With PET-MAD-S 1.6 (machine-learned potential), we obtain for Sc3In4Si2 [P-62m, no. 189] a bulk modulus B of 74 GPa.

Calculations on TiRu7 [P-6m2, no. 187] with PBEsol yield a density of states N(E) averaged over approximately E_F ± 0.2 eV of 0.974 states/eV per atom.

With PET-OMat-S+D3(BJ) (machine-learned potential), we obtain for LiCd2GaTe4 [I-42m, no. 121] (at p = 6 GPa) an atomic volume of 28.0 Å³ per atom.

With PBEsol, we obtain for MgWRh2 [P4/mmm] (+1.5% biaxial strain in the (100) plane) (remark: doubtful) a strain energy E_s of 6.289 meV atom⁻¹.

Calculations on IrAg2Co3 [P2/m] with PBEsol yield a bulk modulus B of 188 GPa.

With MACE-MPA-0+D3(BJ) (machine-learned potential), we obtain for SnGe2Se6 [C2/c, no. 15] a Hill-averaged shear modulus G_H of 14.47 GPa, a Young's modulus (Voigt–Reuss–Hill average) of 36.41 GPa, a VRH Poisson's ratio of 0.258, a longitudinal acoustic velocity (polycrystalline average) of 2.971 km/s, an aggregate shear-wave velocity V_S of 1.696 km/s and an elastic-constant Debye temperature T_D of 186.9 K.

With r2SCAN, we obtain for Cs2Cu2SSe [Amm2] (remark: without LO-TO splitting) a maximum zone-center phonon frequency (no LO-TO splitting) of 402 cm-1.

Calculations on SiH3I [Cmc2_1, no. 36] (at p = 4 GPa) with LDA (remark: doubtful: it relaxed to a cell whose proportions differ from the given one's by over 8%; without LO-TO splitting) yield a maximum zone-center phonon frequency (no LO-TO splitting) of 2198 cm-1.

Calculations on SrNiTeO6 [P312, no. 149] (biaxially strained by +1.2% in the (0001) plane) with DD-RSH-CAM+SOC yield a computed band-gap energy of 4.63 eV.

Calculations on zinc-blende SiGe [F-43m] with r2SCANh yield a computed band-gap energy of 1.22 eV. In experiments on Si0.5Ge0.5 (alloy, amorphous), the optical gap is 1.45 eV (film, hydrogenated a-Si,Ge:H, about 50 at.% Ge, glow discharge, Tauc plot).

Calculations on BeZnSi2P4 [I-4, no. 82] with r2SCAN yield a direction-averaged optical dielectric constant of 9.128 and a directionally averaged long-wavelength refractive index of 3.021.

Calculations on CsOsF6 [R-3, no. 148] with PBEsol yield a total magnetic moment per atom of 0.38 μ_B/atom.

Calculations on Nb2RuNi [P4/mmm, no. 123] with LDA yield a density of states N(E) averaged over approximately E_F ± 0.2 eV of 0.851 states/eV per atom and an average band velocity magnitude at E_F of 5.107 10⁵ m/s.

Calculations on Cd4SSeTe2 [R3m] with PET-OMat-S (machine-learned potential) yield a bulk modulus B of 40 GPa.

Calculations on Tl2NaRhF6 [Fm-3m, no. 225] with LDA (VWN) yield a computed band-gap energy of 1.59 eV.

With PBEsol, we obtain for Mg4SeTe3 [I-42m] an atomic volume of 31.4 Å³ per atom.